Crystal & Symmetry & Theory & Calculated direct gap E$_g$,dir [eV] \\
\hline
Bi2LuO4F & C2/m & r2SCAN+D3(BJ)-ATM & 3.099 \\